DFT results

RPBE gives a regular Si-O bond near the interface of amorphous SiO2 on β-Ga2O3(-201) (1.7 Å into the amorphous SiO2 from interface 1, total charge 0, reaction: Si-O + H2 → Si-H + H-O) (remark: one path at one site in one model; the bonds that change differ from those named; an end point may not be fully relaxed; not checked against measurements) a formation energy of the final state from the neutral site and gas-phase H2 of 0.72 eV.